Ca3WO6 (space group P21/c), +1.2% biaxial strain in the (100) plane by r2SCAN meta-GGA => softest optical mode frequency at q = 0 (negative if unstable) 76.68 1/cm
Ti3C2N (space group P-3m1, No. 164), +1.6% uniaxial strain along [1-100] by GGA-PBEsol => softest optical mode frequency at q = 0 (negative if unstable) 186.3 1/cm
Nb3W (space group Pm-3n), +3.38% shear strain between [001] and [110] by HSE06 hybrid DFT => softest optical mode frequency at q = 0 (negative if unstable) 84.41 1/cm
Pd-In-Sn compound PdInSn (space group Cmmm, No. 65) by PET-MAD-S 1.6 (machine-learned potential) => softest optical mode frequency at q = 0 (negative if unstable) 52.20 1/cm
SbTaO4 (space group Cmc2_1, No. 36) by SevenNet-0+D3(BJ) (machine-learned potential) => softest optical mode frequency at q = 0 (negative if unstable) 52.58 1/cm
InGa2BN4 (space group R3m) by SevenNet-l3i5 (machine-learned potential) => softest optical mode frequency at q = 0 (negative if unstable) -229.6 1/cm
Pd-Ag-Zn compound Pd2AgZn (space group P4/mmm, No. 123) by HSE06 hybrid DFT => softest optical mode frequency at q = 0 (negative if unstable) 109.0 1/cm
Pd-Au-Zn compound PdAuZn (space group Cm, No. 8), -1.5% biaxial strain in the (001) plane by r2SCAN meta-GGA => softest optical mode frequency at q = 0 (negative if unstable) 73.41 1/cm
cadmium zinc tungsten arsenide (CdZn2WAs4) (space group I-42m, No. 121) by GGA-PBEsol => softest optical mode frequency at q = 0 (negative if unstable) 39.64 1/cm
hafnium zirconium tungsten nitride (Hf2ZrWN4) (space group P3m1, No. 156) by GGA-PBEsol => softest optical mode frequency at q = 0 (negative if unstable) 66.00 1/cm, phonon resistivity ρ_ph perpendicular to c at T = 300 K 88.56 μΩ-cm, c-axis electron-phonon resistivity at 300 K 67.67 μΩ-cm, λ_ep 0.834, electron mean free path at 300 K 3.073 nm
silver indium zirconium selenide (AgInZrSe3) (space group P2_1/m, No. 11) by r2SCAN meta-GGA => softest optical mode frequency at q = 0 (negative if unstable) 25.30 1/cm
barium strontium hafnium oxide (BaSrHf3O8) (space group Cm, No. 8) by GGA-PBEsol => softest optical mode frequency at q = 0 (negative if unstable) 84.12 1/cm, direction-averaged optical dielectric constant 3.893, directionally averaged long-wavelength refractive index 1.973
W-Mo-Sn compound WMoSn (space group I4/mmm, No. 139) by SevenNet-0 (machine-learned potential) (remark: doubtful: it relaxed to a cell whose proportions differ from the given one's by over 8%) => softest optical mode frequency at q = 0 (negative if unstable) -25.88 1/cm
Sc3GeS2 (space group P-3m1, No. 164) by GGA-PBEsol => softest optical mode frequency at q = 0 (negative if unstable) 131.7 1/cm, phonon resistivity ρ_ph perpendicular to c at T = 300 K 39.11 μΩ-cm, c-axis electron-phonon resistivity at 300 K 47.16 μΩ-cm, λ_ep 0.413, electron mean free path at 300 K 4.652 nm
trigonal BaSi2 (space group P-3m1), -0.75% biaxial strain in the (10-10) plane by r2SCAN meta-GGA => softest optical mode frequency at q = 0 (negative if unstable) 140.6 1/cm
cadmium tin selenide (Cd3SnSe4) (space group I-42m, No. 121), +2% uniaxial strain along [100] by MACE-MPA-0 (machine-learned potential) => softest optical mode frequency at q = 0 (negative if unstable) 28.52 1/cm